First-principles data

amorphous Si₃N₄, surface groups: 4.3 NH₂/nm² + 4.3 NH/nm², reaction N-H* + MoCl5 → N-MoCl4* + HCl at a full inhibitor layer of methanesulfonic acid (bound by MeSO3H + NH2* → CH3SO3* + NH3; 3.4 per nm²), less one molecule per cell,, 1.16 nm² slab cell, gas phase at 10 Pa | transition-state theory on rev-vdW-DF2//r2SCAN+rVV10 (remark: not checked against measurements; its edge-sharing tetrahedra may be unusually reactive; one patch of a glass that a learned potential made; the slab has a lower form; with estimated vibrations) | Arrhenius parameter Ea for the rate constant from the adsorbed state at 400 °C: 0.74 eV | decadic logarithm of the rate coefficient in s⁻¹ for reaction out of the adsorbed state at 400 °C: 7.6 | lg(k_rev/s⁻¹), T = 400 °C: 10.3 | Ea for desorption of the gaseous product (Arrhenius, 400 °C): 0.90 eV | log10[k_des(product) (s⁻¹)] at 400 °C: 9.3 | log10 of the reactive sticking coefficient at 400 °C: -5.6
clean Ru(0001), reaction Ru(EtCp)2 → C14H17Ru* + H* (by C-H scission; Ru(EtCp)2 = bis(ethylcyclopentadienyl)ruthenium) at a full inhibitor layer of diethyl disulfide (bound by Et2S2 → 2 C2H5S*; 2.5 per nm²), less one molecule per cell,, 1.57 nm² slab cell, gas phase at 10 Pa | transition-state theory on rev-vdW-DF2//r2SCAN+rVV10 (remark: not checked against measurements; with estimated vibrations) | Arrhenius parameter Ea for the rate constant from the adsorbed state at 250 °C: 0.16 eV | decadic logarithm of the rate coefficient in s⁻¹ for reaction out of the adsorbed state at 250 °C: 11.3 | lg(k_rev/s⁻¹), T = 250 °C: 5.3 | log10 of the reactive sticking coefficient at 250 °C: 0.0